Task: estimate the r²SCAN result for SnCu3 [P63/mmc].
Answer: intermediate principal plasma energy normalized to the largest 1, integrated solar absorptance A_sol of an optically flat surface 30 %, daylight transmittance at a film thickness of 200 nm 0.00 %, plasmonic quality factor −ε_1/ε_2 at 555 nm 0.40, reflectance at 555 nm 64 % and polarised reflectance contrast ΔR at 555 nm 2 points

Task: estimate the r²SCAN result for the (11-22) surface plane of Sn3Hf5 [P63/mcm].
Answer: surface energy per unit area 1.58 J/m²

Q: What does HSE give for LiPrO2 [P21/c] (remark: 4f moments left out)?
A: The net magnetic moment μ is 0.00 μ_B/atom.

Task: estimate the r²SCAN result for OsNiLa [Imma] (remark: the magnetic order is undecided).
Answer: largest local moment 0.11 μ_B, μ_0M 0.02 T, absolute DOS spin polarization at E_F 13 % and energy of the lowest non-ferromagnetic order relative to the ferromagnetic state 1 meV per magnetic atom

Q: What does r²SCAN+rVV10 give for TiV2O4 [Fd-3m]?
A: The net magnetic moment μ is 0.00 μ_B/atom.

Q: What does r²SCAN, harmonic give for Ga2Co3Mn3 [P-4m2]?
A: The lowest Γ-point optical phonon frequency (r2SCAN, negative if imaginary) is 124 cm^-1, the r2SCAN maximum zone-center phonon frequency without the nonanalytic correction is 302 cm^-1, the lowest cell-doubling phonon frequency (r2SCAN, negative if imaginary) is 85 cm^-1, the largest-magnitude imaginary frequency in the r2SCAN phonon spectrum (shown as negative, 0 if none) is 0 cm^-1, the highest frequency in the r²SCAN phonon dispersion is 302 cm^-1 and the mode-averaged phonon frequency ω_avg from the r2SCAN meta-GGA is 207 cm^-1.

Task: estimate the r²SCAN result for orthorhombic PdTi martensite (remark: the magnetic order is undecided).
Answer: largest local moment 0.70 μ_B, μ_0M 0.00 T, absolute DOS spin polarization at E_F 0.00 % and energy of the lowest non-ferromagnetic order relative to the ferromagnetic state -2 meV per magnetic atom

Q: What does r²SCAN+rVV10 give for Bi2Er5 [Cmcm] (remark: 4f moments left out; the magnetic order is undecided)?
A: The largest local moment is 0.20 μ_B, the μ_0M is 0.01 T, the absolute DOS spin polarization at E_F is 6 % and the energy of the lowest non-ferromagnetic order relative to the ferromagnetic state is 0.0 meV per magnetic atom.